Simulation summary

We ran r²SCAN on cadmium diphosphide (space group I4122) (keeping the CdAs2 lattice) and found that its mean distance to the nearest neighbour is 2.403 Å and its mean distance from the P site to its 4 nearest neighbours is 2.493 Å. When InGaS3 (space group R3c) (+3% shear strain between [11-20] and [1-100]) is calculated with PBE, the mean distance to the nearest neighbour is 2.425 Å, the shortest distance from Ga to its first shell of neighbours is 2.375 Å and the longest distance from Ga to its first shell of neighbours is 2.732 Å. When germanium selenide (space group Cmcm) (keeping the SnSe lattice) is calculated with rev-vdW-DF2, the mean distance to the nearest neighbour is 2.500 Å and the mean distance from the Ge site to its 5 nearest neighbours is 2.915 Å. We ran PBE on Li4Tl3GaSe8 (space group R3m) (on the lattice of Li4In3GaSe8) and found that its mean distance to the nearest neighbour is 2.490 Å and its mean distance from the Tl site to its 4 nearest neighbours is 2.729 Å. We ran PBEsol on D022 tantalum trialuminide (+2% [110] uniaxial strain, lateral dimensions fixed) and found that its mean distance to the nearest neighbour is 2.707 Å, its shortest distance from Al to its first shell of neighbours is 2.707 Å and its longest distance from Al to its first shell of neighbours is 2.874 Å. We ran PBE on HfWO5 (space group Pc) (shear strain of +3% between the [010] and [100] directions) and found that its mean distance to the nearest neighbour is 1.891 Å, its shortest distance from W to its first shell of neighbours is 1.790 Å and its longest distance from W to its first shell of neighbours is 2.109 Å. When Ti6AlInC2 (space group Pmma) (+3% biaxial strain in the (100) plane, other dimensions held) is calculated with PBEsol, the mean distance to the nearest neighbour is 2.286 Å, the shortest distance from Al to its first shell of neighbours is 2.947 Å and the longest distance from Al to its first shell of neighbours is 3.014 Å. When PbSnSSe (space group Pmm2) (+2.4% shear strain between [100] and [010]) is calculated with PBE, the mean distance to the nearest neighbour is 2.900 Å, the shortest distance from Sn to its first shell of neighbours is 2.894 Å and the longest distance from Sn to its first shell of neighbours is 3.162 Å. We ran PBEsol on ordered ZrSi0.5Ge0.5 (space group Pmmm) (keeping the Ti2SiGe lattice) and found that its mean distance to the nearest neighbour is 2.614 Å and its mean distance from the Zr site to its 12 nearest neighbours is 2.774 Å. We ran PBEsol on ordered Hg0.5Zn0.5Se (space group P3m1) (shear strain of +1.5% between the [11-20] and [1-100] directions) and found that its mean distance to the nearest neighbour is 2.501 Å, its shortest distance from Se to its first shell of neighbours is 2.442 Å and its longest distance from Se to its first shell of neighbours is 2.628 Å. We ran r²SCAN on Ag2LiScCl6 (space group Fm-3m) (keeping the Na2LiScCl6 lattice) and found that its mean distance to the nearest neighbour is 2.673 Å and its mean distance from the Ag site to its 12 nearest neighbours is 3.493 Å. We ran PBEsol on Ca2ZrTiO6 (space group P4mm) (on the lattice of Sr2ZrTiO6) and found that its mean distance to the nearest neighbour is 2.045 Å and its mean distance from the Ca site to its first shell of neighbours is 2.747 Å.